Computed values

Calculations on NiS6F2 (No. 12) with r2SCAN and r2SCAN+rVV10 yield an optical dielectric constant of 5.37, an ε_ion of 0.95, an index of refraction of 2.32, a birefringence Δn of 0.741, a R (below E_g) of 0.158 and an electronic polarisability of 23.7 Å³ per formula unit.
With r²SCAN, we obtain for ordered BaHf0.5Ti0.5O3 (No. 99) an average on-site force constant of Ba of 115 N/m, an average on-site force constant of Hf of 354 N/m, an average on-site force constant of Ti of 348 N/m and an average on-site force constant of O of 168 N/m.
Calculations on electron carriers in Rh2TeO6 (No. 136) with HSE06 + spin-orbit coupling yield a thermoelectric power (TEP) at 600 K with doping of 1e+18 per cubic centimetre of -670 μV/K, a thermoelectric power (TEP) at 600 K with doping of 1e+19 per cubic centimetre of -472 μV/K, a thermoelectric power (TEP) at 600 K with doping of 1e+20 per cubic centimetre of -276 μV/K and a thermoelectric power (TEP) at 600 K with doping of 1e+21 per cubic centimetre of -99 μV/K.
With r2SCAN+rVV10 and r2SCAN, we obtain for BiSbTe3 (No. 10) an average electronic dielectric constant of 29.36.
Calculations on Ag2CuPO4 (No. 1) with r2SCAN + spin-orbit coupling (remark: The undoped crystal's own electrons and holes change the coefficient by 10 μV/K or more up to 10¹⁹ per cm³ at 600 K and up to 10²⁰ at 900 K, and the second set's often at heavier doping and lower temperature too. Those values, of which some even have their sign reversed, hang on the gap, and on giving electrons and holes the same relaxation time. r2SCAN usually makes a gap too narrow. HSE06 gives these bands a gap of 1.60 eV) yield an intrinsic S(600 K) along the σ_max axis of -399 μV/K, an intrinsic S(900 K) along the σ_max axis of -303 μV/K, an intrinsic S at T = 600 K along the principal axis with the second-largest σ of -309 μV/K, an intrinsic S at T = 900 K along the principal axis with the second-largest σ of -248 μV/K, a zero-doping Seebeck coefficient at 600 K in the third most conductive principal direction of -376 μV/K and a zero-doping Seebeck coefficient at 900 K in the third most conductive principal direction of -311 μV/K.
Calculations on SrCuScSeS2 (No. 63) with r²SCAN yield a ⟨ħω_LO⟩ of 31 meV.
With r2SCAN + spin-orbit coupling, we obtain for p-type carriers in Ca2P2Se6 (No. 14) a thermoelectric power (TEP) at 900 K with doping of 1e+18 per cubic centimetre of 777 μV/K, a thermoelectric power (TEP) at 900 K with doping of 1e+19 per cubic centimetre of 579 μV/K, a thermoelectric power (TEP) at 900 K with doping of 1e+20 per cubic centimetre of 380 μV/K and a thermoelectric power (TEP) at 900 K with doping of 1e+21 per cubic centimetre of 181 μV/K.
With r2SCAN+rVV10, we obtain for ordered Cd0.8Zn0.2Se (No. 160) (at 300 kelvin) a phonon frequency below which 50% of the heat is carried for a grain size of 100 nm of 38 1/cm and a phonon frequency below which 90% of the heat is carried for a grain size of 100 nm of 102 1/cm.
Calculations on LiTa3O8 (P21/c) with r²SCAN yield a band center of the strongest IR absorption of 240 1/cm, an integrated intensity of the strongest infrared absorption band of 2046 km/mol, a total integrated IR intensity of 17401 km/mol and a max. polar LO freq. of 927 1/cm.
Calculations on BiCrGeO6 (No. 102) (at 300 kelvin) with r2SCAN+U yield a 50% quantile of the κ_L-weighted phonon frequency distribution of 73 1/cm and a 90% quantile of the κ_L-weighted phonon frequency distribution of 162 1/cm.
With HSE06 + spin-orbit coupling, we obtain for p-type carriers in CuGaOS (No. 14) a thermoelectric power (TEP) at 300 K with doping of 1e+18 per cubic centimetre of 686 μV/K, a thermoelectric power (TEP) at 300 K with doping of 1e+19 per cubic centimetre of 488 μV/K, a thermoelectric power (TEP) at 300 K with doping of 1e+20 per cubic centimetre of 294 μV/K and a thermoelectric power (TEP) at 300 K with doping of 1e+21 per cubic centimetre of 114 μV/K.
With r²SCAN, we obtain for Li3TaO4 (P2/c) a coefficient of thermal expansion (CTE) in the a direction at 300 K of 13.1 10⁻⁶/K, an axial thermal expansivity (1/b)(db/dT) at 300 K of 13.5 10⁻⁶/K and an α_c(300 K) of 31.0 10⁻⁶/K.